According to hybrid DFT (HSE06), the (110) surface of ZnIn2SnP4 (I-42m) (ending in ZnSnP2 over P, from the bulk band edges) has an ionization energy of 5.67 eV.
According to DFT (r2SCAN), the (010) surface of YCuO3 (Pnma) (ending in half a plane of Cu over O, from the bulk band edges) has an ionization energy of 7.32 eV.